Calculated properties

r2SCAN gives Li2Ti2CoRhSi2 (P-4m2) a volume of 12.3 Å³/atom. r2SCAN gives Pd2EuGe (Pnma, No. 62) a computed energy band gap of 0.00 eV. r2SCAN+rVV10 predicts that ordered K1.5Na0.5CeS3 (C2/m, No. 12) has an energy above the convex hull of 0.0 meV atom⁻¹, an atomization energy per atom of 4.43 eV/atom and a theoretical density of 3.20 g/cm³. r2SCAN gives NiPt2Ag (R3m) a nearest-neighbour Ni–Pt distance of 2.59 Å and a minimum Ag–Ag interatomic distance of 2.76 Å. r2SCAN predicts that In3Pt2RhMg3 (P-62m, No. 189) has an ε″ (interband, 0.5 eV) of 89, an ε″ (interband, 0.75 eV) of 44, an ε″ (interband, 1 eV) of 35, an ε″ (interband, 1.25 eV) of 35, an ε″ (interband, 1.5 eV) of 27 and an ε″ (interband, 2 eV) of 13. r2SCAN gives Sc6CO5 (C2/m, No. 12) a λ_dip (reflectance) of 400 nm and a dip reflectivity R_dip of 4 %. r2SCAN+rVV10 gives La4Sb2AsN2 (C2/m, No. 12) an average partial charge on lanthanum by Bader partitioning of 1.72 e, an average partial charge on antimony by Bader partitioning of -0.95 e, an average partial charge on arsenic by Bader partitioning of -1.66 e and an average partial charge on nitrogen by Bader partitioning of -1.65 e. r2SCAN predicts that Hf2V3Al (R-3m) has a shear modulus G of 54.1 GPa, a Young's modulus (Y) of 140 GPa, a Poisson ratio (ν) of 0.29, a theoretical density of 8.74 g/cm³, an incompressibility K of 111 GPa and a Ranganathan–Ostoja-Starzewski anisotropy index of 0.66. r2SCAN gives Pt3Mn2Sr (P6/mmm, No. 191) a DOS at E_F with SOC of 0.51 per eV per atom. r2SCAN gives the 99Ru Mössbauer spectrum of InRuScY (P4mm, No. 99) a ruthenium isomer shift referenced to metallic ruthenium of -0.11 mm/s, an electric quadrupole interaction parameter eQV_zz for ruthenium of 0.33 mm/s, a zz component of the Ru electric-field-gradient tensor in its principal axis system of 4.24 ×10²¹ V/m² and an EFG asymmetry (Ru) of 0.00. r2SCAN gives Ag2Cd3P10 (R3m) a r2SCAN band gap before spin-orbit correction of 1.19 eV. r2SCAN gives Ni4TiZrHfAs4 (Pm, No. 6) a ρλ along the worst axis of 225 ×10⁻¹⁶ Ω m². r2SCAN+rVV10 gives Se2Cl2 (selenium monochloride) (P2_1/c, No. 14) a CBM effective mass of 1.50 mₑ. r2SCAN predicts that Zr2CrZn (P4/mmm) has a ρλ along the worst axis of 28.4 ×10⁻¹⁶ Ω m² and a degree of transport spin polarisation of -38 %. r2SCAN predicts that NbSr6O8 (Fm-3m, No. 225) has a highest spin moment in any atom-centred sphere of 0.42 μB. r2SCAN predicts that In4PtRh (P4/mmm, No. 123) has a Rh 4d PDOS per atom integrated over occupied states of 8.5, a Rh 4d-band center vs. E_F (occupied states) of -2.24 eV, a Pt 5d PDOS per atom integrated over occupied states of 9.1, a Pt 5d-band center vs. E_F (occupied states) of -3.46 eV, an In 5s PDOS per atom integrated over occupied states of 1.1 and an In 5s-band center vs. E_F (occupied states) of -5.89 eV. r2SCAN gives Rh6ScY5 (Cmmm, No. 65) a volume of 19.4 Å³/atom. r2SCAN+rVV10 gives C8H9NOS (P-1) a computed energy band gap of 3.66 eV. r2SCAN+rVV10 predicts that VNbS4 (Pm, No. 6) has a C44 of 12.1 GPa, a C55 of 11.6 GPa, a C66 of 61.0 GPa, a C15 of -2.9 GPa, a C25 of 2.7 GPa and a C35 of 0.3 GPa. r2SCAN gives NaTiSnP3O12 (R3c, No. 161) a volume of 13.1 Å³/atom. r2SCAN predicts that Zr2Rh2O7 (Fd-3m, No. 227) has a nearest-neighbour Rh–O distance of 2.04 Å and a nearest-neighbour Zr–O distance of 2.14 Å. r2SCAN+SOC predicts that Fe8V (I4/mmm, No. 139) has a local orbital moment on V for spin quantisation along the c axis of -0.027 μB and an orbital magnetic moment of vanadium with spins along the a axis of -0.026 μB. r2SCAN gives GaRu5Hf4 (P4/mmm, No. 123) a ΔH_f of -0.79 eV/atom. r2SCAN gives LaIr2P (P6222) a La 5d PDOS per atom integrated over occupied states of 2.1, a La 5d-band center vs. E_F (occupied states) of -3.15 eV, a La 4f PDOS per atom integrated over occupied states of 0.2, a La 4f-band center vs. E_F (occupied states) of -2.06 eV, an Ir 5d PDOS per atom integrated over occupied states of 7.9 and an Ir 5d-band center vs. E_F (occupied states) of -3.06 eV.